[r2SCAN meta-GGA] RbNa2V3O9 (space group P-1): magnetic moment = 0.00 μB per atom
[DFT (PBE)] Li6CuCl8 (space group Fm-3m): magnetic moment = 0.07 μB per atom
[DFT (PBEsol)] Mn₂VSbTe₅, nanosheet, +1% in-plane biaxial strain: magnetic moment = 1.27 μB per atom
[LAK] CoPd (space group P3̄m1, no. 164): magnetic moment = 1.16 μB per atom [measured: CoPd (Fm-3m): saturation moment per atom 1.16 μB (extrapolated to 0 K and infinite field, magnetic induction)]
[PW91] RhCo₄Ni (space group Cm, no. 8): magnetic moment = 1.37 μB per atom
[r²SCAN+rVV10] Cr₂OSeI₂ (space group Pmm2, no. 25): magnetic moment = 1.00 μB per atom
[HSE06 hybrid DFT] Fe₂SbTe (space group P6̄m2, no. 187), ε_[0001] = +1.6%, uniaxial: magnetic moment = 1.12 μB per atom
[DFT-LDA] Ba2CoNbO6 (space group P4/mmm): magnetic moment = 0.31 μB per atom
[r2SCAN meta-GGA] TlCrRhO₄ (space group C2/c, no. 15): magnetic moment = 0.00 μB per atom
[DFT (PBE)] NaMgNdHg (space group F4̄3m, no. 216) (remark: not the ground state): magnetic moment = 1.03 μB per atom
[DFT-LDA] Mn₉InGa₂ (space group P6̄2m, no. 189), (0001)-plane biaxial strain: +1%: magnetic moment = 0.26 μB per atom
[DFT (PBE)] PdMnSbBi (space group P3m1): magnetic moment = 0.00 μB per atom
[r2SCAN meta-GGA] HgCr₄O₇ (space group C2/c, no. 15): magnetic moment = 1.00 μB per atom
[BLYP] NbFeBi (space group F4̄3m, no. 216), constrained to the NbFeSb lattice: magnetic moment = 0.00 μB per atom
[DFT (PBE)] Ba₂HgFeS₄ (space group P4/mmm, no. 123), (110)-plane biaxial strain: +0.5%: magnetic moment = 0.40 μB per atom
[DFT (PBE)] FePt₂Ni (space group P4/mmm, no. 123), uniaxial strain ∥ [001]: +2.4%, transverse dimensions constant: magnetic moment = 1.07 μB per atom